{"formula": "intermetallic LaAg", "sg": "Pm-3m, No. 221", "xc": "CHGNet 0.3.0 (machine-learned potential)", "polycrystalline longitudinal elastic wave velocity vl [km s⁻¹]": 2.805, "polycrystalline transverse sound velocity [km s⁻¹]": 0.905, "Debye temperature from elastic wave velocities [K]": 100.7, "experiment": "Debye temperature 125 K (cubic, calorimetric)"}
{"formula": "Mg5S4Te", "sg": "I4/m", "xc": "SevenNet-l3i5 (machine-learned potential)", "atomic volume [Å3/atom]": 20}
{"formula": "Pt3PdSi4", "sg": "Pmc21", "case": "-1.5% uniaxial strain along [100], other dimensions held", "xc": "GGA-PBEsol", "mean NN distance [Å]": 2.421, "distance from palladium to the closest atom in its first coordination shell [Å]": 2.429, "maximum first-shell Pd–neighbour separation r_max [Å]": 2.878}
{"formula": "ilmenite-type MnSnO3", "case": "-2.25% biaxial strain in the (0001) plane, other dimensions held", "xc": "LDA", "highest spin moment of any atom [μ_B]": 4.703}
{"formula": "LuMg3", "sg": "Pm-3m", "xc": "r²SCAN", "bulk elastic modulus [GPa]": 44}
{"formula": "HfZrS4", "case": "sheet", "xc": "LDA", "reciprocal of the direction-averaged inverse hole effective mass [m₀]": 0.233}
{"formula": "InScNP", "sg": "P3m1", "case": "+2.25% biaxial strain in the (0001) plane, other dimensions held", "xc": "GGA-PBE", "mean NN distance [Å]": 2.308, "distance from nitrogen to the closest atom in its first coordination shell [Å]": 2.226, "maximum first-shell N–neighbour separation r_max [Å]": 2.284}
{"formula": "zirconium hafnium oxide ZrHfO4", "sg": "P-4m2, No. 115", "case": "-2% biaxial strain in the (001) plane", "xc": "GW (G0W0@PBEsol)", "calculated energy band gap [eV]": 6.0}
{"formula": "PtSSe", "case": "sheet", "xc": "HSE06@PBE", "remark": "doubtful", "EA [eV]": 4.3}
{"formula": "Al2TeSe", "sg": "R3m, No. 160", "xc": "LDA", "min. optical phonon freq. at Γ (imag. as negative) [cm^-1]": 55.65}
{"formula": "barium iron sulfide BaFe2S3", "sg": "Cmcm, No. 63", "xc": "LDA", "atomic volume [Å3/atom]": 18}
{"formula": "tungsten tin sulfide WSnS4", "sg": "Pmn21, No. 31", "xc": "LDA", "DOS within ~0.4 eV of EF [states/eV per atom]": 0.334}